DFT results

At the r2SCAN+rVV10 level, Tl3Mg2SnCl9 (P-3m1, #164) shows an electron effective mass m* of 0.51 m₀.